Calculated properties

With PBEsol with a finer k-mesh on r2SCAN+rVV10 geometries, we obtain for an MFM capacitor at 0 V (ferroelectric: Pca21 Hf0.5Zr0.5O2 (111), both electrodes: Ir (111)) (6 cation planes thick, ordered alloy, fcc Ir strained to fit the film, abrupt single-domain model, polarization counted from cubic fluorite, with 1 O removed for each outermost cation at its top interface, at the top electrode) (remark: the same calculation in r2SCAN+rVV10 missed its lab check; includes any change in the interface's bonding) a Φn(P away from electrode) − Φn(P toward electrode) of 0.23 eV.

With TASK on r2SCAN+rVV10 geometries, we obtain for the short-circuited Mo(110)/Pca2_1-Hf0.5Zr0.5O2(001)/Mo(110) heterostructure (8 cation planes thick, ordered alloy, bcc Mo strained to fit the film, abrupt single-domain model, polarization counted from cubic fluorite, with 1/6 O removed for each outermost cation at its top interface, at the top electrode) (remark: the same calculation in r2SCAN+rVV10 missed its lab check; includes any change in the interface's bonding) a Φn(P away from electrode) − Φn(P toward electrode) of 0.01 eV.

With PBEsol on r2SCAN+rVV10 geometries, we obtain for a shorted capacitor of wurtzite Ga0.67Sc0.33N (0001) between Cu(111) electrodes (8 cation planes thick, ordered alloy with zigzag chains of the rarer cation, fcc Cu strained to fit the film, abrupt single-domain model) (remark: the same calculation in r2SCAN+rVV10 missed its lab check; includes any change in the interface's bonding) a Φn(P away from electrode) − Φn(P toward electrode) of -0.01 eV.

With RPBE on r2SCAN+rVV10 geometries, we obtain for a zero-bias junction of FE HfO2(001) (Pca2_1) with Ti-terminated TiC(111) on both sides (film thickness 8 cation planes, misfit strain taken up by rock-salt TiC, sharp interfaces, no domain walls, P measured from cubic fluorite) (remark: the same calculation in r2SCAN+rVV10 missed its lab check; includes any change in the interface's bonding) a Φn(P away from electrode) − Φn(P toward electrode) of 0.50 eV.

With LDA on r2SCAN+rVV10 geometries, we obtain for (0001)-oriented wurtzite Al0.67Sc0.33N between shorted (001)-oriented palladium electrodes (monodomain ferroelectric 8 cation layers thick, fcc Pd strained to be commensurate with it, less abundant cation ordered into zigzag chains, sharp interfaces) (remark: the same calculation in r2SCAN+rVV10 missed its lab check; the electrode is strained by up to 6.7%; an electrode reconstructed; includes any change in the interface's bonding) a Φn(P away from electrode) − Φn(P toward electrode) of 0.51 eV.

Calculations on a polar Pca2_1 HfO2(001) slab between two RuAl(110) electrodes held at the same potential (sharp-interface monodomain model, 8 cation planes, RuAl (CsCl prototype) strained to the film's in-plane cell, cubic fluorite reference for P) with PBEsol with a finer k-mesh on r2SCAN+rVV10 geometries (remark: the same calculation in r2SCAN+rVV10 missed its lab check; includes any change in the interface's bonding) yield a Φn(P away from electrode) − Φn(P toward electrode) of -0.63 eV.

Calculations on a shorted capacitor of polar (Pca21) HfO2 (001) between Ti-ended TiN(111) electrodes (8 cation planes thick, rock-salt TiN strained to fit the film, abrupt single-domain model, polarization counted from cubic fluorite, with 1/2 F added for each outermost cation at its top interface, at the bottom electrode) with spin-polarized r2SCAN+rVV10 on geometries relaxed without spin (remark: the same calculation in r2SCAN+rVV10 missed its lab check; includes any change in the interface's bonding) yield a Φn(P away from electrode) − Φn(P toward electrode) of -0.23 eV.

Calculations on a shorted capacitor of wurtzite Al0.67Sc0.33N (0001) on Mo(110) and under Ti-ended TiN(111) (8 cation planes thick, ordered alloy with zigzag chains of the rarer cation, bcc Mo and rock-salt TiN strained to fit the film, abrupt single-domain model, at the top electrode) with RPBE on r2SCAN+rVV10 geometries (remark: the same calculation in r2SCAN+rVV10 missed its lab check; the top electrode is strained by up to 5.6%; includes any change in the interface's bonding) yield a Φn(P away from electrode) − Φn(P toward electrode) of -1.03 eV.

With LDA on r2SCAN+rVV10 geometries, we obtain for a (0001) slab of GaN in the wurtzite structure between the NbO2 faces of shorted SrNbO3(001) electrodes (8 cation layers, ideal cubic perovskite SrNbO3 strained to fit the film, single domain) (remark: the same calculation in r2SCAN+rVV10 missed its lab check; an interface reacted; sensitive to the k-mesh; includes any change in the interface's bonding) a Φn(P away from electrode) − Φn(P toward electrode) of -0.21 eV.

With spin-polarized r2SCAN+rVV10 on geometries relaxed without spin, we obtain for (0001)-oriented wurtzite Ga0.67Sc0.33N between shorted (111)-oriented palladium electrodes (monodomain ferroelectric 8 cation layers thick, fcc Pd strained to be commensurate with it, less abundant cation ordered into zigzag chains, sharp interfaces) (remark: the same calculation in r2SCAN+rVV10 missed its lab check; includes any change in the interface's bonding) a Φn(P away from electrode) − Φn(P toward electrode) of 0.16 eV.

With LDA on r2SCAN+rVV10 geometries, we obtain for (0001)-oriented wurtzite Al0.67Sc0.33N between shorted (110)-oriented molybdenum electrodes (8 cation planes thick, ordered alloy with zigzag chains of the rarer cation, bcc Mo strained to fit the film, abrupt single-domain model, with Al in place of all the outermost cations at its top interface, at the bottom electrode) (remark: the same calculation in r2SCAN+rVV10 missed its lab check; includes any change in the interface's bonding) a Φn(P away from electrode) − Φn(P toward electrode) of -0.47 eV.

Calculations on a shorted capacitor of tetragonal (P4mm) PbZr0.5Ti0.5O3 (001) between V(001) electrodes (16 cation planes thick, ending in (Zr,Ti)O2 below and PbO above, ordered alloy, bcc V strained to fit the film, single domain, at the bottom electrode) with PBEsol on r2SCAN+rVV10 geometries (remark: the same calculation in r2SCAN+rVV10 missed its lab check; the electrode is strained by up to 5.3%; a band edge is near the Fermi level in r2SCAN+rVV10, so carriers may spill into the film; an interface reacted; carriers spilled into the film in r2SCAN+rVV10, so barriers and fields reflect a pinned band edge, not the interface; includes any change in the interface's bonding) yield a Φn(P away from electrode) − Φn(P toward electrode) of 0.38 eV.

Calculations on an MFM capacitor at 0 V (ferroelectric: Pca21 Hf0.5Zr0.5O2 (111), both electrodes: Rh (111)) (6 cation planes thick, ordered alloy, fcc Rh strained to fit the film, abrupt single-domain model, polarization counted from cubic fluorite, with 1/2 F added for each outermost cation at its top interface, at the top electrode) with r2SCAN+rVV10 (remark: this method missed its lab check; rough, as the potential in the film isn't linear; includes any change in the interface's bonding) yield a Φn(P away from electrode) − Φn(P toward electrode) of -0.40 eV and a screening length λ_eff of -0.049 Å.